Crystal & Case & Theory & Remark & Result \\
\hline
atomic O adsorbed on Rh(211) precovered with 7.9 O per nm² & 1.78 nm² cell & r²SCAN+rVV10//rev-vdW-DF2 & the same calculation in rev-vdW-DF2 missed its lab check on clean surfaces; the layer rearranges into a higher form than its reference, and a lower one may exist; the slab's lower magnetic state isn't used & formation energy referenced to gas-phase H$_{2}$O and H$_{2}$ 0.94 eV \\
C$_{2}$H$_{5}$ adsorbed on the (111) face of iridium already covered with 1.9 cyclopentadienyl ligands per square nanometer & in-plane cell area 1.61 nm² & r²SCAN+rVV10//rev-vdW-DF2 & the same calculation in rev-vdW-DF2 missed its lab check on clean surfaces; the layer has a lower arrangement that the search missed & formation energy referenced to gas-phase CH$_{4}$ and H$_{2}$ 0.78 eV \\
CH$_{3}$CHOH adsorbed on the (0001) face of ruthenium already covered with 1.9 cyclopentadienyl ligands per square nanometer & in-plane cell area 1.59 nm² & rev-vdW-DF2 & this method missed its lab check on clean surfaces & E$_{form}$ (ref. CH$_{4}$(g), H$_{2}$O(g), H$_{2}$(g)) 1.45 eV \\